{"compound": "rhombohedral BaAcSbTe", "space_group": "No. 160", "method": "r²SCAN+rVV10", "nearest neighbours (Ac–Sb) [Å]": 3.32, "nearest neighbours (Ac–Te) [Å]": 3.45, "nearest neighbours (Ba–Sb) [Å]": 3.49}